Calculated properties

Calculations on TeAsCl (space group Cmc21) with rVV10 yield a hole eff. mass (directional harmonic avg.) of 0.604 m_e.
Calculations on Cu7Al (space group R-3m) with HSE (remark: doubtful: it includes the strain energy of another functional's geometry) yield a formation enthalpy of -0.01 eV/atom.
Calculations on the (11-20) surface of CsLiTlBi (space group R3m) (7.3 Å film) with HSE12 yield a theoretical E_g^dir of 1.031 eV.
With GGA-PBEsol, we obtain for orthorhombic ordered Hf0.5Ti0.5Ag (space group Cmm2) a cell volume per atom of 17.6 A^3/atom.